## Na2Ce2US6 (C2/m, No. 12)
r2SCAN+rVV10 results
electron mass 2° off the a-axis: 3.0 m_e
effective electron mass in the b direction: 5.3 m_e
electron effective mass along a direction 2° from the reciprocal axis c*: 18 m_e

## CsRbGeBr4 (I4mm, No. 107)
r2SCAN+rVV10 results
m_n* parallel to the (001) plane: 0.17 m_e
electron effective mass along the c axis: 10 m_e

## Eu2Zn(BO3)2 (C2/m, No. 12)
DFT (r2SCAN) results
effective electron mass in the b direction: 0.48 m_e
electron effective mass along a direction 7° from the reciprocal axis c*: 0.50 m_e
electron mass 7° off the a-axis: 0.71 m_e

## HfGeMoO6 (P4_2nm, No. 102)
r2SCAN+U results
m_n* parallel to the (001) plane: 5.1 m_e
electron effective mass along the c axis: 20 m_e

## Cs2Cd2Po2S (C2/m)
r2SCAN+rVV10 results
effective electron mass in the b direction: 0.16 m_e
m_e* at 6° from the (100) plane normal: 0.18 m_e
effective mass m_n* for electrons 6° away from the c axis: 0.25 m_e

## SmZrF7 (P2_1/c, No. 14)
DFT (r2SCAN) results
effective electron mass in the b direction: 5.2 m_e
effective mass m_n* for electrons 12° away from the c axis: 9.7 m_e
m_e* at 12° from the (100) plane normal: 39 m_e

## Al2GeO4 (Ama2, No. 40)
DFT (r2SCAN) results
effective electron mass in the b direction: 0.98 m_e
electron m* (∥ a): 0.99 m_e
electron effective mass along the c axis: 1.2 m_e

## ScPSe3S (P-1, No. 2)
r2SCAN+rVV10 results
electron mass 12° off the a-axis: 0.57 m_e
effective mass of electrons (10° from the normal to the a–c plane): 0.93 m_e
electron effective mass along a direction 12° from the reciprocal axis c*: 4.8 m_e

## Ba3Y2O6 (Pbam, No. 55)
DFT (r2SCAN) results
electron effective mass along the c axis: 0.44 m_e
electron m* (∥ a): 1.1 m_e
effective electron mass in the b direction: 1.9 m_e

## Rb4Sb2S5 (Cm)
r2SCAN+rVV10 results
effective electron mass in the b direction: 0.96 m_e
electron m* at 11° relative to [101]: 1.0 m_e
electron m* at 3° relative to [10−1]: 6.0 m_e

## Cs3KZn2Sn2 (Pm)
DFT (r2SCAN) results
electron mass 10° off the a-axis: 0.80 m_e
effective electron mass in the b direction: 0.81 m_e
electron effective mass along a direction 10° from the reciprocal axis c*: 2.7 m_e

## Sc2TiTe4 (C2/m, No. 12)
r2SCAN+rVV10 results
effective mass m_n* for electrons 4° away from the c axis: 0.52 m_e
effective electron mass in the b direction: 1.1 m_e
m_e* at 4° from the (100) plane normal: 1.3 m_e

## RaAlH5 (Pna2_1, No. 33)
DFT (r2SCAN) results
effective electron mass in the b direction: 0.52 m_e
electron effective mass along the c axis: 0.73 m_e
electron m* (∥ a): 0.74 m_e

## CoGaAlO4 (P4_122, No. 91)
r2SCAN+U results
m_n* parallel to the (001) plane: 0.36 m_e
electron effective mass along the c axis: 0.37 m_e

## C16H20MnN10O4S2 (P-1, No. 2)
r2SCAN+rVV10 results
effective electron mass in the b direction: 2.4 m_e
electron m* at 23° relative to [1−11]: 12 m_e
electron m* at 12° relative to [10−1]: 41 m_e

## CoFeCrO4 (P4_122, No. 91)
r2SCAN+U results
m_n* parallel to the (001) plane: 7.3 m_e
electron effective mass along the c axis: 7.9 m_e

## Ba2CrO5 (C2/m, No. 12)
DFT (r2SCAN) results
effective mass m_n* for electrons 2° away from the c axis: 6.2 m_e
effective electron mass in the b direction: 15 m_e
m_e* at 2° from the (100) plane normal: 18 m_e

## LaEuGe2O7 (C2, No. 5)
DFT (r2SCAN) results
electron effective mass along a direction 24° from the reciprocal axis c*: 9.8 m_e
effective electron mass in the b direction: 14 m_e
electron m* at 7° relative to [10−1]: 30 m_e

## Cd(BF4)2 (C2/c)
DFT (r2SCAN) results
electron m* at 16° relative to [101]: 0.77 m_e
electron m* at 20° relative to [10−1]: 0.80 m_e
effective electron mass in the b direction: 1.0 m_e

## K2PaF7 (C2/c)
DFT (r2SCAN) results
electron effective mass along the c axis: 22 m_e

## potassium hydroxide (P2_1/c, No. 14)
DFT (r2SCAN) results
m_e* (⊥ bc): 0.47 m_e
electron effective mass along the c axis: 0.47 m_e
effective electron mass in the b direction: 0.47 m_e

## YPSe4 (P-1, No. 2)
r2SCAN+rVV10 results
electron m* at 11° relative to [110]: 0.54 m_e
electron m* at 20° relative to [1−10]: 0.67 m_e
effective mass m_n* for electrons 18° away from the c axis: 2.6 m_e

## La2Mg3SiP6 (Pnma, No. 62)
DFT (r2SCAN) results
effective electron mass in the b direction: 0.27 m_e
electron effective mass along the c axis: 1.0 m_e
electron m* (∥ a): 2.8 m_e

## (NH4)2HAsO4 (P2_1/c, No. 14)
r2SCAN+rVV10 results
m_e* at 4° from the (100) plane normal: 0.52 m_e
effective mass of electrons in the plane perpendicular to that direction: 0.51 m_e

## CaWON2 (Pmc2_1, No. 26)
DFT (r2SCAN) results
electron m* (∥ a): 0.94 m_e
electron effective mass along the c axis: 1.5 m_e
effective electron mass in the b direction: 46 m_e

## Rb2PuSnSe4 (P2/m)
r2SCAN+rVV10 results
electron mass 7° off the a-axis: 3.7 m_e
effective electron mass in the b direction: 8.4 m_e
electron effective mass along a direction 7° from the reciprocal axis c*: 28 m_e

## CsLiY2S4 (Cmcm, No. 63)
r2SCAN+rVV10 results
electron m* (∥ a): 0.30 m_e
effective electron mass in the b direction: 0.86 m_e
electron effective mass along the c axis: 1.6 m_e

## CsTlSnBr6 (P312, No. 149)
r2SCAN+rVV10 results
m_n* parallel to the (001) plane: 2.3 m_e
electron effective mass along the c axis: 1.4 m_e

## argentic nitrate (C2/c, No. 15)
r2SCAN+rVV10 results
effective electron mass in the b direction: 1.1 m_e
effective mass m_n* for electrons 8° away from the c axis: 1.4 m_e
m_e* at 8° from the (100) plane normal: 7.2 m_e

## KAuSe2 (P4/mbm, No. 127)
r2SCAN+rVV10 results
m_n* parallel to the (001) plane: 3.4 m_e
electron effective mass along the c axis: 0.27 m_e

## NaPO2F2 (P-1)
DFT (r2SCAN) results
electron m* at 20° relative to [110]: 0.57 m_e
electron effective mass along a direction 11° from the reciprocal axis c*: 0.60 m_e
electron m* at 15° relative to [1−10]: 0.62 m_e

## monoclinic Ba2BiSbO6
DFT (r2SCAN) results
effective electron mass in the b direction: 0.34 m_e
electron mass 13° off the a-axis: 0.36 m_e
electron effective mass along a direction 13° from the reciprocal axis c*: 0.39 m_e